Within PBEsol, Zn₃CuO in Pm3̄m is found to have a V/N of 13.4 Å^3/atom.